Compound & System & Method & Remark & ΔG(isolated reactants → TS6) at 25 °C with the Si-N bond breaking in TS6 [kJ/mol] \\
\hline
the aqueous cleavage of the Si-N bond of Si(NH2)(OH)2-NHSiH3 (a cluster model of silicon nitride) by HF with H3PO4 & 3 further explicit waters, etchant at 1 mol/L, its parts already together, associative path & r²SCAN-D4/SMD//B3LYP-D4 & this method missed its lab check; no saddle was found, so a constrained structure stands in for it & -46.4 \\